DFT results

Calculations on CdB₂HfO₆ in R3̄, no. 148 with HSE06@PBE yield a calculated smallest direct gap of 6.352 eV. With PBE+D3, we obtain for Ga₂AlAs₂P in I4̄m2, no. 119 a calculated smallest direct gap of 1.155 eV. Calculations on B₂NP in P3m1, no. 156 with PBEsol0 yield a calculated smallest direct gap of 2.619 eV. With DFT-HSE06, we obtain for LiTaO₃ in Cmcm, no. 63 a calculated smallest direct gap of 5.361 eV. In the lab, LiTaO3 (R3c) shows a smallest direct gap of 4.9 eV (298 K).